First-principles data

InAl (Fd-3m) was studied in PBEsol (remark: doubtful), where its Fermi velocity averaged over the Fermi surface equals 12.34 10⁵ m/s.
Within PBEsol, N₂NbTa (P4/mmm, No. 123) (at the lattice parameters of TaNbC₂) (remark: doubtful) is found to have a Fermi velocity averaged over the Fermi surface of 8.107 10⁵ m/s.
β1-Ni₃Si (uniaxial strain ∥ [111]: +0.8%) was studied in PBEsol, where its Fermi velocity averaged over the Fermi surface equals 1.659 10⁵ m/s, its Drude ħω_p (rms average over x, y and z) equals 1.829 eV, its ωp (basal plane) equals 1.836 eV, its ħω_p,c equals 1.816 eV, its orientationally averaged ρλ figure of merit equals 24.58 10⁻¹⁶ Ω m² and its product of resistivity and electron mean free path in the ab plane equals 24.35 10⁻¹⁶ Ω m².
δ-H₂Ti ((001)-plane biaxial strain: +2%) was studied in r2SCAN (remark: doubtful), where its Fermi velocity averaged over the Fermi surface equals 2.397 10⁵ m/s.
cubic O₃Re (Pm3̄m, No. 221) (under an applied pressure of 10 GPa) was studied in rev-vdW-DF2, where its Fermi velocity averaged over the Fermi surface equals 8.637 10⁵ m/s.
Within PW91, B2 TiOs (Pm-3m) (remark: doubtful) is found to have a Fermi velocity averaged over the Fermi surface of 6.963 10⁵ m/s.
AsBInN (R3m, No. 160) was studied in PBEsol, where its Fermi velocity averaged over the Fermi surface equals 9.924 10⁵ m/s.
Within r2SCAN, kotulskite (PdTe) (P63/mmc) (remark: doubtful) is found to have a Fermi velocity averaged over the Fermi surface of 5.073 10⁵ m/s.
B2 MgPd ((001)-plane biaxial strain: +1%) was studied in RPBE (remark: doubtful), where its Fermi velocity averaged over the Fermi surface equals 6.664 10⁵ m/s and its strain-induced change in total energy equals -1.973 meV per atom.
Within LDA+SOC, hcp Re (P6₃/mmc, No. 194) ((101̄0)-plane biaxial strain: -1.5%) (remark: doubtful) is found to have a Fermi velocity averaged over the Fermi surface of 4.889 10⁵ m/s.
Within PBEsol, AgCuIrRu (P4mm, No. 99) (remark: doubtful) is found to have a Fermi velocity averaged over the Fermi surface of 4.249 10⁵ m/s.
N₂NbZr (P6̄m2, No. 187) was studied in PBEsol (remark: doubtful), where its Fermi velocity averaged over the Fermi surface equals 4.322 10⁵ m/s.